Relaxed structures from a DFT study of these cases:
- C on O's site with added H near the interface of amorphous Al2O3 on bixbyite In2O3(001)
- C on O's site near the interface of amorphous Al2O3 on bixbyite In2O3(001)

They can include metastable forms and reference structures, such as a clean host or a free molecule. Learned potentials proposed many of the starting structures, and made any amorphous part.

A periodic cell (Al44CHIn48O137, charge +7), relaxed in r2SCAN:
231
Lattice="10.1571 0 0 0 10.1571 0 0 0 26.5713" pbc="T T T"
O 8.875 6.329 0.004
O 1.633 1.267 0.136
O 6.536 4.145 0.052
O 1.95 4.447 0.213
O 3.945 9.585 0.36
In 7.914 2.76 1.102
In 2.828 7.862 1.1
In 0.272 9.879 1.137
In 5.371 0.631 1.249
In 0.15 4.987 1.156
In 7.671 7.798 1.184
In 2.749 2.807 1.324
In 5.449 5.487 1.35
O 9.346 1.299 2.076
O 6.371 9.147 2.144
O 4.25 4.081 2.226
O 1.316 6.473 2.159
O 4.11 6.83 2.435
O 1.792 9.209 2.446
O 8.778 4.169 2.475
O 9.146 8.704 2.49
O 3.744 1.373 2.562
O 6.564 1.812 2.604
O 6.889 6.396 2.564
O 1.407 3.714 2.7
In 7.869 0.173 3.307
In 2.728 5.294 3.354
In 10.016 2.706 3.664
In 0.54 7.786 3.661
In 5.591 7.819 3.697
In 4.979 2.712 3.763
In 2.726 0.197 4.008
In 7.848 5.251 4.069
O 1.391 1.737 4.811
O 6.483 3.727 4.818
O 9.161 6.834 4.802
O 4.051 8.758 4.798
O 8.786 1.298 4.852
O 3.71 4.181 4.921
O 1.787 6.388 4.921
O 6.845 9.244 4.86
O 1.306 9.137 5.22
O 4.141 1.381 5.294
O 9.256 4.051 5.257
O 6.354 6.478 5.262
In 0.184 0.516 6.164
In 2.714 2.746 6.184
In 7.813 2.714 6.166
In 5.254 4.944 6.222
In 0.206 5.609 6.182
In 2.708 7.816 6.218
In 7.796 7.808 6.163
In 5.262 9.988 6.171
O 6.372 1.373 7.144
O 9.222 9.139 7.142
O 1.3 4.089 7.197
O 4.136 6.462 7.287
O 6.814 4.118 7.521
O 8.779 6.376 7.534
O 1.733 1.32 7.556
O 9.121 1.738 7.617
O 6.441 8.762 7.615
O 3.68 9.231 7.586
O 4.026 3.697 7.695
O 1.393 6.858 7.694
In 7.776 0.175 8.299
In 2.702 5.277 8.396
In 0.499 2.734 8.652
In 5.581 2.666 8.65
In 4.904 7.846 8.722
In 9.946 7.804 8.675
In 2.678 0.204 9.04
In 7.82 5.221 8.978
O 9.139 3.671 9.816
O 6.436 6.792 9.787
O 6.795 1.215 9.923
O 4.049 1.72 9.902
O 1.273 8.825 9.889
O 8.672 9.203 9.867
O 1.732 4.205 9.972
O 6.388 3.98 10.213
O 3.633 6.403 10.156
O 1.24 1.405 10.322
O 9.205 6.47 10.344
O 4.056 9.138 10.39
In 7.779 2.666 11.149
In 5.305 5.486 11.06
In 0.012 10.068 11.133
In 5.24 0.511 11.246
In 2.693 2.728 11.159
In 0.119 4.902 11.2
In 7.705 7.785 11.171
In 2.564 7.877 11.196
O 4.129 4.132 12.174
O 9.133 1.351 12.329
O 6.236 9.063 12.31
O 1.354 6.447 12.404
O 8.688 4.129 12.508
O 9.036 8.824 12.511
O 6.424 1.798 12.634
O 6.595 6.242 12.582
O 1.325 3.581 12.67
O 3.638 1.434 12.756
O 1.694 9.225 12.774
In 2.64 5.079 13.309
In 7.657 0.13 13.406
In 9.863 2.757 13.717
In 0.297 7.853 13.667
In 4.945 2.807 13.758
O 3.682 7.091 13.886
In 5.906 7.659 13.951
In 2.426 0.489 14.063
In 7.771 5.139 14.091
O 8.862 6.829 14.481
O 3.741 4.296 14.836
C 3.31 7.877 14.815
O 0.889 1.481 15.019
O 7.112 8.961 15.004
O 6.491 3.582 15.123
O 5.545 1.172 15.218
O 8.422 1.262 15.172
O 9.184 3.97 15.227
O 4.198 8.743 15.191
O 2.114 7.903 15.276
O 6.244 6.223 15.465
O 9.876 9.017 15.538
Al 8.409 8.007 15.707
Al 6.973 1.995 15.803
Al 9.836 0.533 15.94
O 3.075 0.844 16.136
Al 4.654 0.071 16.212
O 1.582 3.726 16.346
Al 5.989 4.773 16.389
Al 3.133 4.601 16.451
Al 10.098 4.484 16.59
O 0.159 6.178 16.687
Al 1.817 1.946 16.773
Al 1.56 7.089 16.917
O 3.067 6.242 17.002
O 4.611 3.963 17.269
O 7.464 4.854 17.408
O 0.434 0.985 17.492
O 8.266 7.832 17.457
O 7.064 2.01 17.556
O 5.548 9.743 17.618
O 9.601 3.668 18.13
H 3.667 7.267 18.072
O 1.152 8.184 18.235
Al 7.713 6.355 18.304
O 2.383 2.599 18.405
Al 7.841 3.382 18.435
O 3.811 8.036 18.721
Al 9.591 8.084 18.681
Al 6.372 0.8 18.797
Al 4.06 3.128 18.751
Al 5.592 8.335 18.827
O 6.141 6.654 18.974
Al 0.938 3.529 19.149
Al 0.6 0.674 19.29
O 1.573 5.085 19.321
O 4.828 1.655 19.407
O 8.882 6.753 19.607
Al 2.318 8.577 19.586
O 9.471 9.584 19.595
O 6.69 3.899 19.666
O 2.214 0.135 19.789
O 6.563 9.423 19.798
O 7.625 1.476 20
O 4.048 4.407 19.955
O 0.239 2.198 20.135
Al 2.827 5.795 20.291
Al 5.864 5.403 20.524
O 1.969 7.34 20.761
Al 8.069 9.876 20.8
Al 4.024 0.938 20.935
Al 6.549 2.636 21.002
O 4.501 6.587 20.974
Al 8.541 6.754 21.384
Al 9.307 2.253 21.592
O 3.114 2.361 21.725
Al 3.828 3.958 21.737
O 7.205 5.727 21.66
O 3.853 9.474 21.687
O 5.626 1.283 21.789
O 5.525 3.994 21.895
O 7.904 8.375 21.859
O 7.879 3.099 22.042
O 2.58 5.138 22.004
O 9.123 0.542 22.056
O 9.988 6.094 22.123
Al 4.217 7.781 22.2
O 0.291 3.261 22.515
Al 1.516 6.587 22.458
O 1.498 0.607 22.756
Al 1.745 2.342 22.882
Al 6.97 4.288 23.137
O 2.661 7.816 23.171
Al 2.941 9.809 23.285
Al 9.966 4.788 23.37
Al 10.149 10.085 23.427
Al 7.023 8.306 23.462
Al 5.771 1.152 23.563
O 5.316 7.777 23.556
O 0.211 8.402 23.961
O 7.001 10.04 24.017
O 4.148 0.722 24.074
O 6.181 2.75 24.132
O 8.475 4.647 24.19
O 6.183 5.434 24.228
O 1.209 5.672 24.168
O 1.79 2.94 24.545
O 8.016 7.343 24.492
O 9.608 1.009 24.784
Al 1.918 7.945 24.931
O 2.265 9.654 24.894
O 4.082 4.642 25.02
Al 4.899 6.449 24.968
Al 2.349 4.646 25.144
Al 8.004 0.392 25.427
Al 7.531 5.745 25.38
Al 5.303 3.387 25.522
Al 9.468 7.772 25.474
O 3.292 7.019 25.649
Al 0.517 2.222 25.675
Al 3.281 0.627 25.812
O 8.681 9.18 26.335
O 4.247 2.139 26.364
O 6.092 6.772 26.352
O 0.893 8.002 26.411
O 6.989 1.254 26.495
O 9.613 3.295 26.502

A periodic cell (Al44CHIn48O137, charge +5), relaxed in r2SCAN:
231
Lattice="10.1571 0 0 0 10.1571 0 0 0 26.5713" pbc="T T T"
O 8.869 6.322 0.007
O 1.628 1.267 0.126
O 6.533 4.134 0.064
O 1.935 4.435 0.201
O 3.945 9.587 0.378
In 7.913 2.757 1.112
In 2.819 7.862 1.096
In 0.264 9.882 1.138
In 0.146 4.986 1.158
In 7.664 7.798 1.186
In 5.367 0.639 1.263
In 2.744 2.811 1.325
In 5.444 5.488 1.352
O 9.345 1.302 2.09
O 4.242 4.087 2.23
O 1.308 6.476 2.16
O 6.371 9.152 2.15
O 4.106 6.837 2.435
O 1.786 9.217 2.444
O 8.771 4.176 2.481
O 9.141 8.707 2.49
O 3.736 1.384 2.571
O 6.558 1.819 2.616
O 6.882 6.4 2.568
O 1.399 3.721 2.699
In 7.868 0.18 3.327
In 2.721 5.304 3.366
In 10.01 2.72 3.684
In 0.536 7.796 3.671
In 5.583 7.831 3.71
In 4.973 2.727 3.781
In 2.716 0.212 4.021
In 7.844 5.267 4.085
O 1.387 1.757 4.818
O 6.48 3.744 4.829
O 9.152 6.853 4.808
O 4.042 8.776 4.794
O 8.779 1.319 4.864
O 3.708 4.197 4.925
O 1.781 6.411 4.918
O 6.835 9.257 4.866
O 1.292 9.16 5.22
O 4.133 1.4 5.298
O 9.253 4.072 5.265
O 6.35 6.494 5.266
In 0.181 0.541 6.194
In 7.809 2.74 6.199
In 2.71 2.77 6.208
In 5.249 4.966 6.249
In 0.201 5.633 6.208
In 2.699 7.841 6.237
In 7.788 7.828 6.192
In 5.252 10.01 6.195
O 6.361 1.404 7.157
O 1.302 4.112 7.206
O 9.209 9.164 7.15
O 4.127 6.495 7.285
O 6.817 4.152 7.538
O 8.769 6.401 7.541
O 1.73 1.35 7.557
O 9.122 1.765 7.63
O 6.427 8.789 7.623
O 3.668 9.271 7.574
O 4.032 3.732 7.695
O 1.375 6.868 7.679
In 7.765 0.204 8.331
In 2.701 5.316 8.432
In 5.575 2.704 8.694
In 0.501 2.769 8.691
In 9.945 7.83 8.709
In 4.88 7.883 8.751
In 7.815 5.26 9.018
In 2.669 0.249 9.065
O 9.136 3.71 9.833
O 6.422 6.83 9.793
O 1.296 8.858 9.82
O 6.786 1.266 9.931
O 4.026 1.791 9.93
O 8.658 9.224 9.879
O 1.727 4.233 9.978
O 3.635 6.467 10.146
O 6.386 4.027 10.236
O 1.222 1.463 10.327
O 9.172 6.498 10.347
O 4.06 9.21 10.355
In 5.295 5.536 11.094
In 10.155 10.09 11.146
In 7.78 2.704 11.191
In 2.665 2.78 11.241
In 0.129 4.955 11.234
In 7.662 7.819 11.22
In 5.217 0.566 11.28
In 2.591 7.969 11.255
O 4.12 4.199 12.208
O 9.118 1.386 12.348
O 1.316 6.496 12.311
O 6.198 9.118 12.312
O 8.714 4.145 12.527
O 8.956 8.834 12.546
O 1.462 9.341 12.543
O 6.399 1.851 12.641
O 6.59 6.294 12.608
O 1.37 3.729 12.732
O 3.586 1.473 12.78
In 2.709 5.323 13.33
In 7.617 0.14 13.425
O 3.662 7.558 13.445
In 0.305 7.882 13.63
In 9.956 2.757 13.726
In 4.896 2.807 13.791
In 5.766 7.665 14.009
In 2.515 0.246 14.051
In 7.792 5.155 14.094
O 8.953 6.787 14.515
C 3.17 8.33 14.557
O 3.801 4.45 14.841
O 0.981 1.414 14.994
O 7.117 8.906 14.983
O 6.488 3.511 15.134
O 2.063 7.579 15.058
O 5.575 1.061 15.185
O 8.452 1.228 15.193
O 9.209 3.947 15.235
O 6.308 6.17 15.448
O 4.213 8.454 15.477
O 9.909 8.983 15.587
Al 8.42 7.981 15.685
Al 6.969 1.917 15.803
Al 9.893 0.516 15.918
O 3.186 0.845 16.25
Al 4.679 10.08 16.198
O 1.617 3.698 16.34
Al 3.143 4.578 16.439
Al 6.014 4.727 16.361
Al 10.127 4.465 16.594
Al 1.882 1.895 16.753
O 0.207 6.145 16.782
Al 1.537 7.2 16.754
O 3 6.209 17.098
O 4.616 3.97 17.266
O 7.47 4.824 17.409
O 8.285 7.795 17.441
O 0.475 0.969 17.486
O 7.068 1.975 17.564
O 5.601 9.693 17.631
H 3.586 6.751 17.71
O 9.617 3.638 18.133
O 1.184 8.225 18.167
Al 7.73 6.334 18.292
O 2.396 2.587 18.415
Al 7.854 3.357 18.413
Al 9.634 8.042 18.64
Al 4.074 3.101 18.734
Al 6.378 0.739 18.79
O 3.838 7.938 18.799
Al 5.543 8.282 18.846
O 6.18 6.608 19.017
Al 0.953 3.492 19.154
Al 0.639 0.629 19.27
O 4.848 1.64 19.409
O 1.581 5.034 19.401
Al 2.387 8.543 19.515
O 8.909 6.731 19.597
O 9.502 9.539 19.586
O 6.722 3.857 19.672
O 2.264 0.114 19.814
O 6.563 9.37 19.819
O 4.085 4.409 19.922
O 7.635 1.419 20.019
O 0.252 2.146 20.131
Al 2.871 5.825 20.254
Al 5.888 5.378 20.511
O 1.98 7.345 20.749
Al 8.081 9.827 20.773
Al 3.969 0.894 20.887
Al 6.533 2.587 20.989
O 4.533 6.539 21.036
Al 8.55 6.728 21.36
Al 9.286 2.212 21.558
O 3.096 2.353 21.694
Al 3.828 3.948 21.687
O 7.232 5.679 21.668
O 3.861 9.469 21.741
O 5.584 1.264 21.785
O 5.523 3.963 21.89
O 7.912 8.339 21.865
O 2.592 5.126 21.994
O 9.126 0.503 22.051
O 7.859 3.041 22.054
O 9.993 6.09 22.122
Al 4.212 7.769 22.205
Al 1.532 6.566 22.41
O 0.264 3.243 22.494
O 1.501 0.606 22.782
Al 1.733 2.346 22.852
Al 6.968 4.269 23.115
O 2.649 7.79 23.176
Al 2.946 9.808 23.299
Al 9.967 4.778 23.352
Al 10.143 10.079 23.422
Al 5.754 1.144 23.545
Al 7.021 8.293 23.453
O 5.313 7.763 23.572
O 0.198 8.408 23.977
O 6.989 10.029 24.017
O 4.141 0.73 24.103
O 6.18 2.73 24.143
O 8.478 4.637 24.183
O 6.181 5.409 24.231
O 1.207 5.662 24.164
O 1.776 2.941 24.525
O 8.005 7.337 24.503
O 9.598 1.005 24.784
Al 1.909 7.918 24.918
O 2.281 9.624 24.909
O 4.081 4.635 25.044
Al 4.897 6.437 24.964
Al 2.344 4.637 25.132
Al 7.993 0.388 25.421
Al 7.533 5.734 25.369
Al 5.305 3.38 25.524
Al 9.462 7.77 25.475
Al 0.512 2.222 25.662
O 3.29 7.009 25.657
Al 3.283 0.618 25.817
O 8.675 9.178 26.337
O 4.246 2.138 26.38
O 6.089 6.762 26.352
O 0.888 7.986 26.411
O 6.994 1.243 26.511
O 9.609 3.284 26.507

A periodic cell (Al44CHIn48O137, charge +6, net moment 1 μB), relaxed in r2SCAN:
231
Lattice="10.1571 0 0 0 10.1571 0 0 0 26.5713" pbc="T T T"
O 6.537 4.145 0.044
O 8.871 6.325 -0.001
O 1.631 1.267 0.13
O 1.94 4.435 0.202
O 3.946 9.583 0.354
In 7.913 2.757 1.1
In 2.828 7.859 1.1
In 0.27 9.878 1.135
In 5.37 0.629 1.248
In 0.149 4.984 1.155
In 7.672 7.796 1.183
In 2.747 2.805 1.323
In 5.45 5.486 1.349
O 9.345 1.299 2.068
O 1.318 6.472 2.148
O 6.372 9.146 2.138
O 4.25 4.077 2.215
O 4.113 6.828 2.429
O 1.793 9.21 2.436
O 8.776 4.168 2.467
O 9.148 8.703 2.482
O 3.744 1.372 2.554
O 6.563 1.81 2.597
O 6.892 6.393 2.557
O 1.403 3.716 2.691
In 7.87 0.172 3.309
In 2.729 5.293 3.354
In 10.017 2.706 3.667
In 0.542 7.785 3.659
In 5.595 7.818 3.699
In 4.98 2.712 3.763
In 2.729 0.197 4.007
In 7.851 5.252 4.071
O 8.79 1.3 4.845
O 1.395 1.738 4.799
O 6.489 3.725 4.81
O 9.162 6.835 4.792
O 4.053 8.761 4.78
O 3.714 4.177 4.907
O 1.786 6.39 4.906
O 6.847 9.241 4.852
O 9.26 4.053 5.248
O 1.305 9.139 5.207
O 4.146 1.38 5.282
O 6.361 6.475 5.252
In 0.19 0.518 6.168
In 2.719 2.744 6.185
In 7.818 2.717 6.172
In 5.258 4.942 6.222
In 0.209 5.611 6.186
In 2.711 7.816 6.212
In 7.8 7.808 6.169
In 5.265 9.989 6.175
O 6.378 1.375 7.138
O 9.225 9.14 7.135
O 1.306 4.086 7.186
O 4.138 6.466 7.255
O 1.74 1.318 7.542
O 6.823 4.123 7.515
O 8.78 6.377 7.525
O 9.129 1.74 7.608
O 6.445 8.764 7.607
O 3.683 9.234 7.561
O 4.038 3.699 7.674
O 1.391 6.855 7.672
In 7.782 0.177 8.308
In 2.709 5.279 8.391
In 0.508 2.734 8.659
In 5.587 2.671 8.656
In 4.904 7.842 8.716
In 9.955 7.805 8.68
In 2.684 0.201 9.034
In 7.824 5.225 8.986
O 9.144 3.674 9.813
O 6.443 6.794 9.778
O 6.798 1.222 9.918
O 4.052 1.725 9.881
O 1.289 8.821 9.869
O 8.688 9.21 9.867
O 1.735 4.2 9.959
O 3.647 6.404 10.1
O 6.393 3.986 10.213
O 1.245 1.402 10.305
O 9.204 6.471 10.331
O 4.072 9.142 10.357
In 5.302 5.496 11.062
In 5.236 0.515 11.246
In 2.698 2.726 11.158
In 7.788 2.668 11.153
In 0.129 4.909 11.203
In 7.705 7.792 11.168
In 2.584 7.871 11.192
In 0.039 10.057 11.152
O 4.132 4.141 12.175
O 9.144 1.35 12.331
O 6.231 9.067 12.303
O 1.344 6.438 12.394
O 8.696 4.131 12.511
O 9.025 8.817 12.519
O 6.437 1.804 12.635
O 6.607 6.248 12.583
O 3.656 1.436 12.734
O 1.334 3.565 12.668
O 1.675 9.23 12.754
In 2.637 5.079 13.315
In 7.658 0.134 13.4
In 9.873 2.758 13.721
In 0.3 7.846 13.661
In 4.949 2.811 13.752
O 3.683 7.085 13.95
In 5.888 7.667 13.942
In 2.43 0.496 14.051
In 7.781 5.15 14.087
O 8.883 6.823 14.522
O 3.756 4.306 14.849
C 3.315 7.873 14.874
O 7.106 8.964 14.995
O 0.9 1.503 15.052
O 6.503 3.583 15.129
O 5.555 1.172 15.222
O 8.431 1.265 15.181
O 9.197 3.985 15.233
O 2.108 7.917 15.317
O 4.201 8.734 15.254
O 6.244 6.235 15.473
O 9.873 9.02 15.572
Al 8.399 8.022 15.71
Al 6.98 1.994 15.803
Al 9.845 0.539 15.949
Al 4.653 0.085 16.219
O 3.093 0.875 16.174
O 1.583 3.752 16.377
Al 5.984 4.776 16.373
Al 3.137 4.618 16.454
Al 10.094 4.498 16.604
Al 1.816 1.959 16.771
O 0.132 6.192 16.784
Al 1.548 7.105 16.925
O 3.046 6.244 17.05
O 4.613 3.975 17.279
O 7.455 4.858 17.409
O 0.44 0.988 17.509
O 8.24 7.855 17.466
O 7.067 2.009 17.563
O 5.554 9.748 17.623
O 9.593 3.664 18.14
H 3.66 7.266 18.079
O 1.16 8.206 18.25
Al 7.713 6.361 18.293
O 2.376 2.599 18.422
Al 7.833 3.393 18.425
Al 4.055 3.127 18.744
O 3.819 8.036 18.731
Al 9.592 8.083 18.669
Al 6.374 0.797 18.797
Al 5.601 8.334 18.815
O 6.145 6.651 18.985
Al 0.93 3.519 19.154
Al 0.612 0.667 19.29
O 4.83 1.657 19.407
O 1.546 5.071 19.376
O 8.88 6.755 19.603
Al 2.329 8.578 19.593
O 9.481 9.576 19.604
O 6.688 3.891 19.67
O 2.235 0.141 19.811
O 6.564 9.416 19.801
O 7.623 1.462 20.018
O 4.045 4.405 19.954
O 0.238 2.183 20.143
Al 2.825 5.789 20.294
Al 5.864 5.4 20.517
O 1.978 7.34 20.77
Al 8.07 9.867 20.796
Al 3.993 0.927 20.914
Al 6.534 2.625 20.999
O 4.501 6.577 20.982
Al 8.538 6.749 21.374
Al 9.288 2.242 21.582
O 3.1 2.358 21.718
Al 3.823 3.951 21.73
O 7.205 5.718 21.659
O 3.849 9.467 21.695
O 5.599 1.28 21.786
O 5.518 3.99 21.895
O 7.901 8.367 21.859
O 7.864 3.087 22.046
O 2.583 5.135 22.017
O 9.116 0.533 22.062
O 9.984 6.094 22.123
Al 4.21 7.774 22.2
O 0.272 3.255 22.512
Al 1.513 6.58 22.457
O 1.494 0.602 22.756
Al 1.73 2.34 22.869
Al 6.962 4.286 23.129
O 2.655 7.81 23.177
Al 2.938 9.807 23.285
Al 9.956 4.785 23.364
Al 10.145 10.081 23.426
Al 7.018 8.302 23.458
Al 5.76 1.149 23.555
O 5.31 7.773 23.556
O 0.204 8.4 23.959
O 6.993 10.037 24.013
O 4.143 0.717 24.079
O 6.172 2.745 24.13
O 8.466 4.644 24.186
O 6.175 5.43 24.225
O 1.2 5.666 24.168
O 1.784 2.935 24.533
O 8.008 7.339 24.49
O 9.604 1.005 24.784
Al 1.913 7.943 24.931
O 2.259 9.652 24.894
O 4.076 4.64 25.021
Al 4.893 6.446 24.966
Al 2.342 4.637 25.135
Al 7.998 0.39 25.422
Al 7.523 5.739 25.377
Al 5.299 3.385 25.52
Al 9.461 7.769 25.47
O 3.288 7.019 25.65
Al 0.515 2.221 25.671
Al 3.279 0.625 25.81
O 6.087 6.769 26.347
O 8.673 9.177 26.328
O 4.243 2.139 26.36
O 0.885 7.999 26.407
O 6.986 1.254 26.49
O 9.608 3.293 26.493

A periodic cell (Al44CHIn48O137, charge +7), relaxed in r2SCAN:
231
Lattice="10.1571 0 0 0 10.1571 0 0 0 26.5713" pbc="T T T"
O 6.525 4.175 0.048
O 8.853 6.348 0.007
O 1.624 1.272 0.107
O 1.936 4.46 0.202
O 3.944 9.578 0.335
In 7.897 2.766 1.111
In 2.807 7.852 1.076
In 0.266 9.885 1.145
In 0.137 4.985 1.163
In 7.673 7.801 1.203
In 5.36 0.62 1.254
In 2.739 2.81 1.315
In 5.439 5.501 1.36
O 9.335 1.301 2.064
O 1.312 6.472 2.136
O 6.367 9.145 2.146
O 4.247 4.074 2.209
O 4.097 6.833 2.419
O 1.792 9.204 2.422
O 3.733 1.368 2.543
O 8.772 4.164 2.473
O 9.149 8.704 2.492
O 6.558 1.802 2.597
O 6.891 6.389 2.563
O 1.395 3.708 2.684
In 7.864 0.165 3.317
In 2.728 5.281 3.346
In 10.022 2.69 3.669
In 0.538 7.769 3.658
In 5.598 7.802 3.704
In 4.974 2.699 3.759
In 2.737 0.176 3.998
In 7.85 5.234 4.076
O 8.8 1.275 4.845
O 1.402 1.714 4.802
O 6.494 3.697 4.809
O 9.169 6.808 4.792
O 4.058 8.742 4.773
O 3.71 4.149 4.901
O 1.78 6.361 4.894
O 6.857 9.217 4.861
O 9.262 4.025 5.25
O 1.318 9.113 5.195
O 4.155 1.351 5.274
O 6.368 6.45 5.252
In 0.203 0.483 6.16
In 2.732 2.704 6.185
In 7.826 2.685 6.171
In 5.267 4.905 6.209
In 0.218 5.572 6.183
In 2.721 7.778 6.19
In 7.812 7.774 6.172
In 5.272 9.961 6.176
O 6.389 1.343 7.139
O 9.256 9.095 7.135
O 1.314 4.039 7.192
O 4.138 6.42 7.21
O 6.83 4.086 7.516
O 8.794 6.34 7.527
O 3.69 9.186 7.546
O 1.762 1.257 7.56
O 9.151 1.701 7.6
O 6.46 8.728 7.614
O 4.052 3.649 7.668
O 1.412 6.806 7.656
In 7.811 0.135 8.285
In 2.726 5.223 8.379
In 5.603 2.648 8.66
In 0.541 2.667 8.66
In 4.903 7.772 8.682
In 10.003 7.755 8.674
In 2.696 0.115 9.047
In 7.836 5.177 8.98
O 9.172 3.617 9.792
O 6.433 6.733 9.757
O 6.835 1.189 9.886
O 4.065 1.681 9.901
O 1.351 8.699 9.943
O 8.743 9.172 9.851
O 1.776 4.099 9.973
O 3.661 6.306 10.023
O 6.417 3.956 10.24
O 1.274 1.317 10.34
O 9.235 6.405 10.303
O 4.096 9.088 10.316
In 7.83 2.606 11.123
In 5.293 5.473 11.098
In 7.728 7.734 11.075
In 5.272 0.459 11.172
In 2.715 2.629 11.211
In 0.183 4.844 11.165
In 0.094 9.947 11.166
In 2.717 7.769 11.273
O 4.213 3.964 12.188
O 6.285 9.04 12.161
O 9.187 1.244 12.323
O 1.266 6.311 12.388
O 8.834 3.993 12.488
O 6.796 6.176 12.521
O 8.99 8.707 12.51
O 6.473 1.733 12.596
O 3.661 1.232 12.836
O 1.495 3.542 12.755
O 3.949 6.917 12.827
O 1.611 9.065 12.803
In 2.82 5.16 13.246
In 7.657 0.06 13.35
In 0.187 7.659 13.564
In 10.043 2.613 13.665
In 4.955 2.677 13.712
In 5.698 7.606 13.652
In 7.823 4.995 13.979
In 2.528 0.133 14.14
O 9.037 6.542 14.748
O 7.057 8.805 14.807
O 3.887 4.613 14.948
O 0.96 1.217 14.98
O 6.434 3.597 15.04
O 8.43 1.072 15.178
O 5.661 1.163 15.195
O 9.159 3.742 15.206
O 6.397 6.306 15.346
O 4.474 8.51 15.457
Al 7.817 7.487 15.619
O 2.335 8.167 15.631
O 10.023 8.753 15.64
Al 7.087 2.049 15.749
Al 9.85 0.335 15.878
C 3.519 7.73 15.892
Al 5.65 4.849 16.143
Al 4.849 0.01 16.162
O 3.201 0.672 16.212
O 1.654 3.47 16.238
O 1.156 5.842 16.243
Al 0.103 4.374 16.364
Al 2.844 4.849 16.412
O 3.747 6.666 16.503
Al 0.872 7.56 16.499
Al 1.871 1.76 16.755
O 4.342 4.171 17.299
O 7.174 4.879 17.288
O 8.214 7.557 17.348
O 0.356 0.918 17.425
O 7.071 2.065 17.524
O 5.65 9.764 17.651
O 9.575 3.901 17.979
O 0.808 7.998 18.19
Al 7.784 3.519 18.285
Al 7.475 6.248 18.348
O 2.311 2.458 18.42
H 3.519 9.445 18.381
Al 3.917 3.189 18.718
Al 9.276 8.082 18.702
Al 6.351 0.878 18.804
O 3.627 8.558 18.77
Al 5.44 8.423 18.942
Al 0.908 3.534 18.987
O 1.794 5.016 18.993
O 5.959 6.747 18.993
Al 0.29 0.695 19.223
O 4.806 1.746 19.433
Al 1.961 8.493 19.53
O 9.12 9.625 19.477
O 8.657 6.739 19.637
O 6.795 4.057 19.662
O 1.732 10.142 19.794
O 6.343 9.531 19.947
O 7.559 1.531 20.01
O 0.059 2.303 19.985
O 4.079 4.415 19.99
Al 2.803 5.763 20.229
Al 5.78 5.461 20.549
O 1.817 7.218 20.668
O 4.385 6.68 20.914
Al 7.899 9.953 20.861
Al 6.587 2.753 20.981
Al 4.221 1.026 21.054
Al 8.443 6.789 21.433
Al 9.286 2.318 21.541
O 7.071 5.828 21.725
O 3.827 9.574 21.691
O 3.147 2.356 21.763
Al 3.813 3.968 21.759
O 5.758 1.355 21.857
O 5.513 4.023 21.897
O 2.511 5.108 21.927
O 7.846 8.431 21.887
O 9.092 0.6 22.004
O 7.9 3.209 22.034
O 9.913 6.097 22.102
Al 4.165 7.857 22.179
Al 1.462 6.566 22.411
O 0.298 3.292 22.451
O 1.45 0.655 22.771
Al 1.73 2.374 22.882
O 2.588 7.837 23.082
Al 6.945 4.325 23.166
Al 2.905 9.885 23.262
Al 9.928 4.788 23.354
Al 10.093 10.125 23.399
O 5.26 7.807 23.538
Al 6.971 8.325 23.493
Al 5.79 1.197 23.634
O 0.164 8.449 23.946
O 6.986 10.055 24.048
O 4.136 0.781 24.056
O 1.181 5.687 24.117
O 6.19 2.803 24.155
O 8.453 4.675 24.203
O 6.157 5.468 24.244
O 1.74 2.987 24.531
O 7.983 7.361 24.498
O 9.576 1.038 24.771
Al 1.88 7.962 24.88
O 2.287 9.651 24.87
O 4.052 4.638 24.966
Al 4.865 6.465 24.962
Al 2.322 4.694 25.136
Al 7.498 5.763 25.407
Al 8.001 0.406 25.453
Al 5.278 3.415 25.535
Al 9.442 7.794 25.471
O 3.237 6.999 25.592
Al 0.499 2.24 25.67
Al 3.272 0.634 25.811
O 8.671 9.195 26.348
O 4.234 2.151 26.355
O 6.048 6.796 26.352
O 0.879 8.009 26.375
O 6.96 1.276 26.485
O 9.591 3.305 26.5
